Relaxed structures from a DFT study of these cases:
- a Si vacancy with added 3 H near the interface of SiO2 on Si(001) (model 2)
- a Si vacancy near the interface of SiO2 on Si(001) (model 2)

They can include metastable forms and reference structures, such as a clean host or a free molecule. Learned potentials proposed many of the starting structures, and made any amorphous part.

A periodic cell (H9O84Si166, charge -1), relaxed in r2SCAN:
259
Lattice="12.1738 0 0 0 12.1738 0 0.0833 -0.0539 29.9199" pbc="T T T"
H 12.125 8.185 0.052
Si 9.074 6.951 0.201
Si 7.029 10.747 0.539
Si 4.111 5.249 0.667
O 7.855 7.929 0.661
Si 0.937 0.409 0.814
O 8.618 5.568 0.907
H 3.533 1.235 1.102
Si 10.065 3.009 1.089
O 3.864 6.801 1.053
Si 11.168 7.758 1.089
O 2.046 11.421 1.135
Si 4.918 1.763 1.216
Si 0.028 4.098 1.222
Si 10.911 11.644 1.254
Si 7.319 8.84 1.94
O 2.989 9.102 1.877
Si 6.149 0.054 2.212
Si 8.739 4.595 2.224
Si 1.138 2.334 2.296
Si 4.741 3.76 2.369
Si 3.543 7.653 2.412
Si 9.923 1.15 2.478
Si 12.06 6.072 2.463
Si 10.995 9.657 2.463
Si 2.514 10.566 2.451
Si 6.745 4.28 3.528
Si 5.589 8.003 3.505
Si 7.933 0.663 3.635
Si 9.034 9.191 3.62
Si 4.351 11.499 3.613
Si 2.961 3.006 3.68
Si 1.801 6.68 3.704
Si 10.275 5.462 3.817
Si 0.639 10.225 3.827
Si 11.649 1.813 3.873
Si 6.134 6.129 4.896
Si 3.681 1.165 4.979
Si 7.314 2.484 4.984
Si 2.396 4.84 5.05
Si 9.643 7.351 5.044
Si 4.938 9.718 5.014
Si 8.493 10.996 5.02
Si 0.051 12.108 5.13
Si 10.975 3.658 5.154
Si 1.225 8.434 5.17
Si 5.495 1.835 6.347
Si 4.295 5.48 6.31
Si 1.897 0.563 6.422
Si 9.115 3.037 6.424
Si 7.86 6.707 6.405
Si 11.506 7.886 6.435
Si 3.106 9.097 6.408
Si 6.702 10.365 6.404
Si 10.338 11.541 6.408
Si 0.621 4.271 6.484
Si 6.1 0.02 7.74
Si 4.886 3.659 7.719
Si 3.681 7.271 7.748
Si 9.742 1.199 7.766
Si 1.255 2.401 7.774
Si 8.506 4.875 7.766
Si 12.15 6.087 7.82
Si 7.277 8.536 7.765
Si 10.943 9.727 7.783
Si 2.488 10.923 7.782
Si 7.924 0.59 9.119
Si 11.589 1.783 9.123
Si 3.072 3.039 9.123
Si 6.692 4.254 9.127
Si 1.839 6.708 9.129
Si 5.466 7.919 9.131
Si 9.108 9.121 9.119
Si 0.629 10.32 9.121
Si 4.301 11.582 9.126
Si 10.324 5.462 9.155
Si 3.67 1.209 10.51
Si 7.288 2.397 10.476
Si 10.956 3.606 10.474
Si 2.45 4.869 10.471
Si 6.095 6.1 10.478
Si 9.736 7.324 10.482
Si 1.233 8.524 10.52
Si 4.865 9.758 10.486
Si 8.539 10.947 10.491
Si 0.029 12.131 10.505
Si 9.121 2.97 11.818
Si 0.608 4.261 11.807
Si 4.275 5.495 11.832
Si 7.915 6.736 11.836
Si 6.7 10.367 11.826
Si 1.856 0.551 11.884
Si 5.483 1.816 11.893
Si 11.553 7.914 11.862
Si 3.06 9.155 11.88
Si 10.38 11.503 11.874
Si 1.241 2.431 13.142
Si 8.505 4.842 13.092
Si 9.722 1.14 13.21
Si 4.902 3.687 13.217
Si 12.194 6.092 13.164
Si 3.663 7.318 13.176
Si 7.362 8.605 13.206
Si 11.018 9.719 13.316
Si 2.431 10.912 13.348
Si 6.041 12.122 13.25
Si 10.293 5.449 14.434
Si 11.592 1.811 14.473
Si 3.096 2.925 14.497
Si 1.889 6.548 14.467
Si 5.542 7.935 14.492
Si 7.876 0.512 14.585
Si 6.756 4.298 14.555
Si 9.16 9.181 14.67
Si 4.289 11.444 14.725
Si 0.626 10.3 14.798
H 2.692 3.956 15.478
Si 7.357 2.425 15.833
Si 10.854 3.599 15.781
H 3.754 5.635 15.8
Si 9.482 7.153 15.836
Si 3.67 1.18 15.942
Si 6.463 6.257 15.859
Si 1.226 8.249 15.919
Si 12.145 0.135 16.015
H 1.383 5.059 16.041
Si 4.897 9.556 16.088
Si 8.501 10.98 16.145
O 7.971 6.708 16.452
Si 0.377 4.535 17.028
Si 4.41 6.167 17.049
Si 11.512 7.341 17.119
Si 5.533 1.946 17.167
Si 9.276 2.571 17.178
Si 10.097 0.268 17.251
Si 1.779 0.941 17.321
Si 3.249 8.258 17.271
Si 6.765 9.959 17.53
O 11.937 5.888 17.766
O 5.248 3.298 18.026
O 6.044 0.855 18.258
H 2.108 12.036 18.287
O 11.349 8.309 18.417
Si 1.43 3.052 18.456
O 9.084 3.357 18.639
Si 4.261 4.436 18.609
O 2.84 3.726 18.944
O 3.029 8.578 18.884
Si 6.038 11.607 19.013
Si 7.326 8.384 19.316
O 9.799 10.204 19.294
O 8.879 7.82 19.357
Si 10.458 11.677 19.425
O 6.295 7.12 19.494
Si 10.248 8.682 19.514
O 4.542 11.376 19.619
O 0.517 2.9 19.798
O 12.036 11.656 19.869
O 4.882 4.943 20.024
Si 8.894 3.219 20.241
O 7.072 11.709 20.268
Si 2.963 8.343 20.48
H 7.144 9.192 20.545
O 7.872 2.01 20.551
Si 5.389 6.355 20.617
O 9.653 0.148 20.682
O 2.321 0.019 20.796
O 10.325 2.919 20.931
O 1.467 7.91 20.924
O 10.995 8.62 20.937
Si 8.108 0.49 21.045
O 8.249 4.516 20.98
O 4.088 7.268 20.964
Si 3.659 11.277 20.962
Si 11.904 2.741 21.185
O 3.264 9.739 21.229
Si 0.744 12.09 21.168
Si 12.218 7.886 21.691
O 0.149 1.292 21.77
O 11.752 6.344 21.777
O 6.286 5.977 21.924
O 4.553 11.752 22.218
O 0.141 3.824 22.301
Si 7.333 4.788 22.3
O 0.662 10.962 22.299
H 7.916 0.347 22.491
O 6.588 3.412 22.754
Si 12.021 5.267 22.935
O 0.117 8.604 23.157
Si 12.225 10.177 23.55
O 8.233 5.23 23.584
O 1.153 5.775 23.721
Si 4.592 0.016 23.763
O 4.956 1.584 23.776
O 10.713 10.721 23.783
O 10.809 5.297 23.989
Si 6.118 2.642 24.1
O 3.136 11.906 24.414
Si 9.423 4.789 24.597
O 5.706 11.398 24.613
O 9.547 3.173 24.709
O 7.333 1.843 24.833
O 8.205 10.641 24.763
O 6.319 8.882 24.947
O 0.965 10.459 24.868
O 3.238 5.196 25.018
O 5.596 6.361 24.953
Si 9.729 11.088 25.014
O 5.509 3.749 25.098
O 9.675 0.533 25.213
Si 1.654 5.394 25.19
Si 6.724 10.396 25.34
Si 8.844 1.911 25.429
Si 4.747 5.097 25.502
Si 2.383 10.963 25.481
O 0.971 3.972 25.613
Si 6.048 7.605 25.879
O 3.32 9.702 25.874
O 9.211 5.454 26.064
O 1.291 6.617 26.195
O 10.303 10.176 26.219
O 2.915 2.451 26.561
O 7.386 7.244 26.709
O 0.453 1.551 26.815
Si 1.378 2.906 26.771
O 4.866 7.914 26.939
O 2.144 11.742 26.875
O 8.793 2.23 27.011
O 6.67 10.543 26.971
O 4.734 5.169 27.119
H 3.626 2.65 27.18
Si 8.286 6.024 27.265
Si 3.735 9.002 27.284
O 12.02 8.499 27.487
Si 1.096 7.43 27.586
Si 11.125 9.87 27.565
Si 0.903 0.224 27.667
O 7.31 4.815 27.755
O 12.002 11.206 27.846
O 2.428 8.3 27.926
O 5.434 2.922 28.076
O 1.143 3.688 28.149
Si 5.776 4.514 28.152
O 5.511 0.3 28.258
O 4.416 10.066 28.312
Si 5.837 10.872 28.354
O 9.284 0.149 28.488
Si 8.887 1.721 28.527
O 9.158 6.597 28.509
O 0.924 6.277 28.728
O 10.001 9.782 28.755
Si 5.869 1.68 29.039
O 1.278 0.737 29.16
O 7.465 1.83 29.281
Si 1.315 4.786 29.302
O 9.889 2.645 29.394
O 5.499 5.13 29.611
Si 9.393 11.092 29.581
O 2.89 4.723 29.741

A periodic cell (H9O84Si166, charge -1), relaxed in r2SCAN:
259
Lattice="12.1738 0 0 0 12.1738 0 0.0833 -0.0539 29.9199" pbc="T T T"
H 12.104 8.202 0.044
Si 9.056 6.979 0.207
Si 7.016 10.77 0.542
Si 4.079 5.268 0.655
O 7.835 7.957 0.66
Si 0.923 0.433 0.801
O 8.592 5.597 0.911
O 3.823 6.818 1.043
H 3.518 1.257 1.096
Si 10.039 3.032 1.081
Si 11.15 7.784 1.087
O 2.029 11.446 1.129
Si 4.903 1.785 1.208
Si 12.173 4.125 1.222
Si 10.896 11.671 1.247
Si 7.299 8.867 1.94
O 2.966 9.128 1.87
Si 6.132 0.081 2.209
Si 8.715 4.619 2.223
Si 1.116 2.361 2.286
Si 4.719 3.785 2.357
Si 3.516 7.676 2.402
Si 2.494 10.592 2.445
Si 9.902 1.175 2.47
Si 12.036 6.099 2.461
Si 10.976 9.686 2.458
Si 6.719 4.309 3.524
Si 5.563 8.029 3.494
Si 7.912 0.694 3.63
Si 9.013 9.222 3.616
Si 4.33 11.529 3.604
Si 2.938 3.036 3.669
Si 1.775 6.711 3.7
Si 10.25 5.491 3.813
Si 0.617 10.257 3.82
Si 11.627 1.844 3.864
Si 6.107 6.16 4.889
Si 3.658 1.198 4.968
Si 7.29 2.515 4.979
Si 2.372 4.871 5.042
Si 9.616 7.383 5.039
Si 4.912 9.747 5.002
Si 8.471 11.028 5.013
Si 10.951 3.689 5.149
Si 0.028 12.142 5.122
Si 1.198 8.467 5.162
Si 5.468 1.868 6.34
Si 4.267 5.516 6.302
Si 1.873 0.602 6.411
Si 9.089 3.076 6.419
Si 7.83 6.744 6.398
Si 11.477 7.924 6.428
Si 3.078 9.135 6.394
Si 6.674 10.399 6.39
Si 10.314 11.58 6.399
Si 0.596 4.309 6.477
Si 6.072 0.051 7.73
Si 4.86 3.695 7.71
Si 3.649 7.312 7.734
Si 9.718 1.238 7.757
Si 1.231 2.44 7.765
Si 8.476 4.916 7.76
Si 12.123 6.128 7.812
Si 7.245 8.576 7.755
Si 10.914 9.767 7.774
Si 2.463 10.962 7.769
Si 7.897 0.628 9.103
Si 11.564 1.828 9.113
Si 3.047 3.079 9.114
Si 6.659 4.298 9.121
Si 10.294 5.511 9.146
Si 1.81 6.756 9.12
Si 5.428 7.967 9.117
Si 9.073 9.169 9.107
Si 0.603 10.365 9.106
Si 4.272 11.617 9.12
Si 12.177 -0.001 10.491
Si 3.646 1.248 10.499
Si 7.26 2.434 10.457
Si 10.931 3.655 10.46
Si 2.426 4.915 10.455
Si 6.048 6.152 10.462
Si 9.699 7.377 10.468
Si 1.205 8.576 10.51
Si 4.831 9.797 10.488
Si 8.508 10.995 10.486
Si 9.093 3.011 11.793
Si 0.586 4.316 11.788
Si 4.238 5.545 11.832
Si 7.865 6.796 11.807
Si 11.516 7.98 11.841
Si 6.665 10.422 11.822
Si 1.831 0.589 11.87
Si 5.459 1.859 11.88
Si 3.025 9.194 11.889
Si 10.357 11.55 11.863
Si 8.443 4.89 13.034
Si 1.23 2.481 13.109
Si 12.166 6.161 13.129
Si 9.708 1.193 13.193
Si 4.879 3.731 13.201
Si 3.605 7.353 13.198
Si 7.329 8.659 13.195
Si 6.005 0.003 13.253
Si 10.995 9.777 13.32
Si 2.4 10.959 13.352
Si 10.235 5.513 14.334
Si 11.588 1.878 14.444
Si 3.067 2.991 14.478
Si 6.733 4.344 14.54
Si 1.812 6.611 14.493
Si 5.508 7.993 14.482
Si 7.86 0.561 14.563
Si 9.129 9.236 14.665
Si 4.242 11.522 14.741
Si 0.602 10.362 14.82
H 2.641 4.091 15.368
Si 10.857 3.71 15.691
Si 7.369 2.471 15.816
H 3.768 5.685 15.768
Si 6.463 6.317 15.834
Si 9.473 7.194 15.79
Si 12.139 0.222 16.003
Si 3.631 1.276 15.963
Si 1.166 8.312 15.976
Si 4.855 9.615 16.086
Si 8.481 11.039 16.131
O 7.974 6.751 16.433
H 1.579 4.949 16.518
Si 0.18 4.887 16.996
Si 4.417 6.237 17.008
Si 9.314 2.635 17.139
Si 11.524 7.111 17.054
Si 10.092 0.321 17.217
Si 5.535 2.003 17.154
Si 3.228 8.294 17.29
Si 1.734 1.063 17.367
Si 6.727 10.041 17.519
O 5.288 3.388 17.967
O 5.98 0.934 18.297
H 2.092 12.133 18.295
O 0.253 4.065 18.432
Si 4.29 4.515 18.545
O 9.091 3.378 18.612
O 11.33 7.451 18.658
Si 1.454 3.022 18.783
O 2.853 3.831 18.812
O 10.602 9.976 18.768
O 3.042 8.543 18.922
Si 5.969 11.666 19.014
Si 7.299 8.498 19.328
Si 10.645 11.527 19.257
O 8.882 8.096 19.43
O 6.376 7.143 19.452
Si 10.442 8.524 19.456
O 4.477 11.408 19.619
O 12.13 11.86 19.854
O 4.908 4.982 19.974
Si 9.11 3.098 20.205
O 1.111 2.638 20.318
O 6.966 11.725 20.293
O 8.219 1.801 20.535
Si 3.026 8.314 20.525
O 9.604 11.708 20.498
Si 5.487 6.359 20.577
H 6.977 9.257 20.558
O 10.628 2.767 20.651
O 11.097 8.626 20.926
O 2.345 0.024 20.954
Si 8.234 0.252 20.986
O 4.211 7.289 20.988
O 1.554 7.833 21.01
Si 3.676 11.269 21.013
O 8.48 4.334 21.058
O 3.295 9.724 21.255
Si 0.756 12.071 21.253
Si 12.061 2.612 21.367
Si 0.095 7.835 21.717
O 6.449 5.903 21.813
O 11.769 6.294 21.78
O 0.088 1.151 22.047
O 0.617 10.791 22.205
O 4.624 11.708 22.243
Si 7.444 4.697 22.264
H 8.133 0.126 22.442
O 12.168 3.752 22.488
O 6.628 3.349 22.684
Si 11.995 5.263 22.991
O 0.107 8.521 23.204
Si 12.213 10.11 23.533
O 8.247 5.167 23.6
O 1.167 5.754 23.719
Si 4.619 0.009 23.778
O 4.982 1.577 23.777
O 10.713 10.683 23.774
Si 6.158 2.63 24.06
O 10.804 5.396 24.063
O 3.146 11.907 24.398
Si 9.44 4.789 24.633
O 9.622 3.176 24.727
O 5.713 11.415 24.671
O 7.388 1.85 24.789
O 0.973 10.46 24.822
O 8.213 10.654 24.779
O 5.593 6.383 24.917
O 5.563 3.767 25.034
O 3.258 5.168 24.996
O 6.333 8.893 24.962
Si 9.746 11.082 25.007
O 9.715 0.529 25.198
Si 1.679 5.386 25.189
Si 8.887 1.909 25.414
Si 6.74 10.402 25.368
Si 4.776 5.096 25.46
Si 2.38 10.964 25.456
O 0.986 3.973 25.621
Si 6.039 7.607 25.873
O 3.311 9.702 25.863
O 9.191 5.436 26.097
O 1.325 6.616 26.191
O 10.313 10.176 26.218
O 2.902 2.437 26.614
O 7.362 7.226 26.718
O 0.439 1.551 26.807
Si 1.365 2.906 26.786
O 2.128 11.742 26.848
O 4.85 7.911 26.925
O 8.795 2.223 26.995
O 6.692 10.538 27
O 4.766 5.166 27.077
H 3.617 2.684 27.21
Si 8.271 6.022 27.289
Si 3.727 9.006 27.274
O 12.017 8.498 27.476
Si 1.098 7.433 27.576
Si 11.125 9.869 27.568
Si 0.897 0.225 27.656
O 7.316 4.808 27.798
O 2.422 8.311 27.926
O 12.003 11.204 27.852
O 5.416 2.93 28.073
Si 5.769 4.519 28.149
O 1.094 3.69 28.157
O 5.494 0.304 28.253
O 4.413 10.067 28.301
Si 5.83 10.878 28.361
O 9.28 0.157 28.48
Si 8.877 1.727 28.516
O 9.146 6.622 28.517
O 0.907 6.287 28.719
O 9.998 9.789 28.755
Si 5.855 1.684 29.031
O 1.275 0.747 29.146
O 7.451 1.832 29.263
Si 1.285 4.796 29.299
O 9.868 2.661 29.387
O 5.461 5.156 29.592
Si 9.385 11.102 29.575
O 2.863 4.727 29.729

A periodic cell (H9O84Si166, charge -1), relaxed in r2SCAN:
259
Lattice="12.1738 0 0 0 12.1738 0 0.0833 -0.0539 29.9199" pbc="T T T"
H 12.095 8.174 0.065
Si 9.049 6.946 0.219
Si 7.02 10.746 0.558
Si 4.091 5.239 0.67
O 7.833 7.933 0.666
Si 0.919 0.412 0.827
O 8.578 5.569 0.93
H 3.508 1.228 1.112
Si 10.046 3.01 1.101
O 3.826 6.788 1.058
Si 11.141 7.753 1.106
O 2.024 11.419 1.141
Si 4.893 1.755 1.227
Si 0.009 4.097 1.234
Si 10.895 11.646 1.269
O 2.961 9.096 1.884
Si 7.296 8.836 1.952
Si 6.128 0.051 2.227
Si 8.712 4.588 2.241
Si 1.116 2.333 2.313
Si 4.718 3.755 2.376
Si 3.514 7.645 2.417
Si 9.901 1.151 2.491
Si 12.032 6.067 2.478
Si 10.969 9.656 2.475
Si 2.49 10.561 2.458
Si 6.717 4.267 3.545
Si 5.562 7.995 3.507
Si 7.911 0.661 3.649
Si 9.008 9.188 3.633
Si 4.326 11.496 3.621
Si 2.94 3.002 3.692
Si 1.773 6.676 3.716
Si 10.246 5.458 3.832
Si 0.613 10.225 3.835
Si 11.624 1.813 3.889
Si 6.099 6.122 4.903
Si 3.654 1.161 4.992
Si 7.28 2.47 5.005
Si 4.907 9.708 5.016
Si 8.467 10.992 5.034
Si 2.365 4.835 5.061
Si 9.611 7.347 5.057
Si 0.026 12.106 5.144
Si 10.941 3.655 5.171
Si 1.192 8.432 5.177
Si 4.261 5.476 6.32
Si 1.87 0.566 6.436
Si 5.461 1.816 6.375
Si 9.08 3.034 6.44
Si 7.823 6.702 6.415
Si 11.473 7.886 6.444
Si 3.074 9.095 6.41
Si 6.666 10.359 6.409
Si 10.314 11.539 6.423
Si 0.589 4.269 6.498
Si 4.852 3.655 7.726
Si 3.64 7.27 7.75
Si 6.053 -0.011 7.769
Si 9.71 1.196 7.78
Si 1.223 2.4 7.787
Si 8.464 4.872 7.78
Si 12.114 6.089 7.83
Si 7.228 8.533 7.772
Si 10.912 9.721 7.796
Si 2.455 10.919 7.785
Si 7.887 0.58 9.123
Si 11.556 1.783 9.138
Si 3.045 3.036 9.13
Si 6.646 4.257 9.143
Si 1.804 6.713 9.137
Si 5.411 7.921 9.142
Si 9.058 9.132 9.116
Si 0.6 10.321 9.129
Si 10.286 5.465 9.163
Si 4.248 11.544 9.166
Si 3.635 1.202 10.516
Si 7.253 2.39 10.466
Si 10.91 3.615 10.487
Si 2.437 4.876 10.468
Si 6.032 6.111 10.488
Si 9.654 7.324 10.471
Si 1.2 8.528 10.534
Si 8.491 10.946 10.505
Si 12.164 12.121 10.512
Si 4.792 9.707 10.556
Si 9.069 2.975 11.817
Si 0.608 4.242 11.788
Si 7.846 6.744 11.843
Si 11.466 7.988 11.806
Si 6.649 10.36 11.845
Si 1.822 0.542 11.881
Si 5.458 1.8 11.885
Si 4.236 5.49 11.865
Si 10.34 11.506 11.883
Si 2.989 9.083 11.987
Si 11.822 6.013 12.991
Si 1.209 2.421 13.133
Si 8.379 4.826 13.073
Si 9.689 1.156 13.198
Si 4.881 3.668 13.204
Si 7.324 8.614 13.224
Si 3.622 7.225 13.323
Si 6.01 12.126 13.261
Si 10.971 9.734 13.351
Si 2.407 10.927 13.369
H 0.796 6.874 13.702
Si 11.54 1.878 14.449
Si 10.115 5.441 14.45
Si 3.072 2.932 14.457
Si 5.513 7.95 14.528
Si 7.862 0.515 14.568
Si 6.679 4.295 14.594
Si 9.119 9.174 14.691
Si 0.597 10.374 14.812
Si 4.263 11.481 14.753
Si 1.82 6.541 14.885
H 2.666 4.038 15.354
Si 7.392 2.421 15.823
Si 10.863 3.684 15.781
H 3.597 5.648 15.924
Si 6.393 6.268 15.898
Si 9.408 7.15 15.865
Si 12.131 0.22 15.981
Si 3.681 1.25 15.955
Si 1.14 8.446 16.145
Si 4.896 9.593 16.113
Si 8.511 11.005 16.127
Si 0.35 5.169 16.371
O 7.887 6.741 16.506
Si 11.481 7.155 17.036
Si 4.344 6.2 17.123
Si 10.101 0.301 17.221
Si 5.575 1.983 17.179
Si 9.314 2.588 17.173
Si 1.752 1.095 17.284
Si 3.256 8.338 17.346
O 1.405 4.507 17.457
Si 6.783 10.013 17.511
O 5.402 3.414 17.944
H 2.078 0.097 18.331
O 5.938 0.917 18.354
Si 1.62 3.213 18.409
O 9.044 3.329 18.636
Si 4.362 4.421 18.662
O 11.28 7.436 18.661
O 10.466 9.975 18.744
O 3.092 8.627 18.966
Si 6.033 11.62 19.007
O 3.069 3.525 19.083
Si 10.659 11.513 19.249
Si 7.291 8.486 19.36
O 6.356 7.138 19.478
O 8.862 8.063 19.527
Si 10.41 8.527 19.457
O 0.51 3.243 19.593
O 4.583 11.249 19.64
O 12.184 11.716 19.802
O 5.02 4.936 20.051
Si 8.964 3.128 20.238
O 7.069 11.664 20.255
O 9.69 11.84 20.521
O 8.097 1.82 20.589
Si 5.491 6.366 20.627
Si 3.032 8.324 20.552
H 6.929 9.254 20.572
O 2.44 -0.013 20.8
O 10.434 2.864 20.836
O 11.132 8.762 20.884
Si 8.26 0.267 20.998
Si 12.025 2.898 21.021
O 8.298 4.396 21.002
O 4.173 7.247 20.989
O 1.542 7.851 20.975
Si 3.74 11.218 21.009
Si 0.855 0.004 21.108
O 3.303 9.703 21.344
O 0.401 1.481 21.549
Si 0.102 7.971 21.707
O 6.412 5.994 21.917
O 11.685 6.481 21.858
O 0.18 3.966 22.175
O 4.643 11.714 22.249
Si 7.386 4.748 22.302
O 0.632 11.173 22.331
H 8.15 0.096 22.449
O 6.579 3.406 22.741
Si 12.027 5.34 22.931
O 0.208 8.741 23.136
Si 0.071 10.303 23.546
O 8.276 5.175 23.594
O 1.163 5.821 23.728
Si 4.631 0.012 23.787
O 4.97 1.583 23.779
O 10.71 10.761 23.793
O 10.844 5.263 24.014
Si 6.127 2.644 24.097
O 3.168 11.914 24.422
Si 9.458 4.765 24.627
O 5.731 11.419 24.675
O 7.355 1.853 24.814
O 9.592 3.154 24.765
O 8.217 10.626 24.788
O 0.962 10.562 24.882
O 3.245 5.2 25.011
O 5.602 6.36 24.954
O 6.319 8.886 24.96
Si 9.735 11.087 25.039
O 5.521 3.751 25.096
Si 1.662 5.404 25.192
O 9.672 0.525 25.267
Si 6.74 10.389 25.374
Si 8.844 1.905 25.46
Si 4.752 5.095 25.502
Si 2.397 11.001 25.501
O 0.978 3.977 25.598
Si 6.047 7.603 25.884
O 3.298 9.711 25.89
O 9.22 5.452 26.081
O 1.302 6.611 26.217
O 10.321 10.162 26.226
O 2.915 2.485 26.577
O 7.384 7.239 26.716
O 0.456 1.558 26.815
Si 1.371 2.921 26.771
O 4.857 7.914 26.935
O 2.173 11.778 26.9
O 8.744 2.226 27.038
O 6.691 10.521 27.006
O 4.735 5.163 27.119
H 3.614 2.658 27.217
Si 8.283 6.019 27.277
Si 3.731 9.004 27.291
O 12.029 8.499 27.504
Si 1.102 7.428 27.605
Si 11.137 9.871 27.579
Si 0.909 0.238 27.678
O 7.306 4.812 27.765
O 12.019 11.208 27.846
O 2.434 8.298 27.945
O 5.433 2.918 28.09
O 1.104 3.707 28.141
Si 5.77 4.511 28.16
O 5.518 0.295 28.264
O 4.419 10.063 28.319
Si 5.841 10.866 28.374
O 9.269 0.147 28.501
O 9.146 6.591 28.527
Si 8.866 1.717 28.551
O 0.923 6.283 28.752
O 10.01 9.789 28.764
Si 5.859 1.673 29.055
O 1.26 0.754 29.175
O 7.451 1.824 29.321
Si 1.299 4.784 29.311
O 9.875 2.643 29.405
O 5.481 5.131 29.615
Si 9.387 11.09 29.593
O 2.877 4.699 29.739
